r2SCAN+D3(BJ) predicts that a neutral vacancy on the Bi sublattice (next to 6 Te) in Bi₂Sb₄S₂Te₇ (P3m1, no. 156) (supercell size: 45 atoms, reference: pure elements) has a formation energy of 2.23 eV.
HSE06 hybrid DFT gives a neutral vacancy on the Se sublattice (site 4 of 4) in Cr₅KSe₈ (C2/m, no. 12) (supercell size: 28 atoms, reference: pure elements) (remark: doubtful: it includes the strain energy of another functional's geometry) a formation energy of 2.01 eV.
HSE06 hybrid DFT gives a neutral Mo-on-Nb antisite in TaNb2Mo5 (I4/mmm) (32-atom cell, from the pure elements) (remark: doubtful: it includes the strain energy of another functional's geometry) a formation energy of 0.21 eV.
DFT (PBEsol) predicts that a neutral vacancy on the Fe sublattice in FeCu₃Se₄ (P-43m, no. 215) (supercell size: 32 atoms, reference: pure elements) has a formation energy of 2.22 eV.
r2SCAN+D3(BJ) gives a neutral vacancy on the As sublattice (site 3 of 3) in Ga₆PAs₅ (C2, no. 5) (supercell size: 36 atoms, reference: pure elements) (remark: doubtful: it includes the strain energy of another functional's geometry) a formation energy of 3.98 eV.
MACE-MPA-0 (machine-learned potential) predicts that a neutral Zr-on-Y antisite (site 2 of 2) in Y2MnZrS6 (R3) (30-atom cell, from the pure elements) has a formation energy of 1.35 eV.
HSE06 hybrid DFT predicts that a neutral Na vacancy (site 2 of 2) in Na2ScCrSe4 (P2/m) (32-atom cell, from the pure elements) (remark: doubtful: it includes the strain energy of another functional's geometry) has a formation energy of 2.99 eV.
DFT (PBEsol) gives a neutral vacancy on the Cd sublattice (site 2 of 3) in Zn₃Cd₅S₇Te (Cm, no. 8) (supercell size: 32 atoms, reference: pure elements) (remark: doubtful) a formation energy of 3.11 eV.
HSE06 hybrid DFT predicts that a neutral vacancy on the Mg sublattice in CuPd₂Mg (P4/mmm, no. 123) (supercell size: 32 atoms, reference: pure elements) (remark: doubtful: it includes the strain energy of another functional's geometry) has a formation energy of 2.57 eV.
DFT-LDA predicts that a neutral Ca vacancy in Ca2PtO4 (Cmmm) (28-atom cell, from the pure elements) (remark: doubtful: it includes the strain energy of another functional's geometry) has a formation energy of 7.82 eV.
DFT (PBEsol) predicts that a neutral La vacancy (site 3 of 5) in La14YAl (P4/mmm) (32-atom cell, from the pure elements) has a formation energy of 1.53 eV.
r2SCAN meta-GGA gives neutral antisite Nb on the Ti sublattice in Nb₃Ti₃Ge₂Si (P31m, no. 157) (supercell size: 27 atoms, reference: pure elements) a formation energy of 0.80 eV.
HSE06 hybrid DFT gives a neutral vacancy on the Pd sublattice in PdScSi (P31m, no. 157) (supercell size: 27 atoms, reference: pure elements) (remark: doubtful: it includes the strain energy of another functional's geometry) a formation energy of 3.04 eV.
DFT (PBEsol) predicts that neutral antisite Rh on the Ge sublattice (site 1 of 3) in Rh₃La₂MgGe₄ (P-4m2, no. 115) (supercell size: 30 atoms, reference: pure elements) has a formation energy of 1.50 eV.
DFT (PBEsol) predicts that a neutral O interstitial in W₄TaN₅ (Cm, no. 8) (supercell size: 30 atoms, reference: pure elements) has a formation energy of 3.43 eV.
DFT (PBEsol) predicts that a neutral Zr self-interstitial in ZnZrY (Cmcm, no. 63) (supercell size: 36 atoms, reference: pure elements) has a formation energy of 2.73 eV.